Compound, System, Functional, Remark, Result
N on Sb's site in free-standing monolayer antimonene (buckled honeycomb), -, HSE, depends on the cell's size; such values missed their lab check, (0/1-) acceptor level above the valence band 1.84 eV; (0/1-) acceptor level below the conduction band -0.03 eV; (0/-1) transition level referenced to vacuum -3.41 eV
amorphous oxide with a metal composition of In:Ga:Zn = 1:3:6, "Ga atom (neighbours O at 1.83, 1.84 and 1.88 Å; nearest metal Zn at 2.92 Å; 1.84 Å from the defect) with the most spin in its sphere at an O vacancy (charge +1; the missing O was bonded to 1 In, 1 Ga and 2 Zn; nearest metals Ga at 1.8 Å, In at 2.0 Å, Zn at 2.1 Å, Zn at 2.1 Å and Zn at 3.5 Å)", r²SCAN, not checked against measurements; a learned potential made the glass; this method's Ga and In couplings were 30 to 70% too small in two measured radicals; the isotropic part lacks core polarization; this form is never the stable one in HSE06, ⁶⁹Ga Fermi-contact hyperfine constant 1827 MHz; principal value of A(⁶⁹Ga) with the smallest magnitude 1763 MHz; ⁶⁹Ga hyperfine coupling Ayy (intermediate-magnitude principal value) 1765 MHz; ⁶⁹Ga hyperfine tensor eigenvalue of greatest magnitude 1954 MHz